We ran DFT (LDA) on monoclinic (P21/c) Hf0.5Zr0.5O2 with Si on 6.25% of the cation sites (clamped to the polar phase's (111) plane at -1% biaxial strain, in its own lowest orientation, one quasi-random Hf15Zr15Si2O64 cell) (remark: not checked against measurements; the monoclinic phase is strongly distorted) and found that its mean strain-clamped static permittivity, electronic plus ionic is 22.9, its ε$_{zz}$(0) at fixed strain, z along the film normal, long axis ≈55° and twofold axis ≈55° from z, z within its acute angle is 20.6, its one third of the trace of the optical dielectric tensor is 5.05, its minimum principal value of the static relative permittivity tensor at fixed strain is 16.4, its intermediate principal static dielectric constant at constant strain is 22.3 and its largest principal static dielectric constant at fixed strain is 30.0.
We ran DFT-HSE06 on Lu-Ta co-doped m-HfO$_2$ (P21/c), 12.5 cat% Lu and 12.5 cat% Ta (stress-free, one quasi-random Hf24Lu4Ta4O64 cell) and found that its mean strain-clamped static permittivity, electronic plus ionic is 17.8, its minimum principal value of the static relative permittivity tensor at fixed strain is 14.8, its intermediate principal static dielectric constant at constant strain is 18.3 and its largest principal static dielectric constant at fixed strain is 20.3.